Computed values

DFT (LDA) gives ordered Ca2AsBr0.5I0.5 (space group R-3m) (under +1.5% shear between [11-20] and [1-100]) a calculated direct gap E<sub>g</sub>,dir of 1.646 eV.

HSE12 predicts that hexagonal AgNi<sub>2</sub>In (space group P6<sub>3</sub>/mmc, no. 194) (at the lattice parameters of MgNi<sub>2</sub>In) has a mean density of states in a window of roughly ±0.2 eV centred on E<sub>F</sub> of 0.327 states/eV per atom.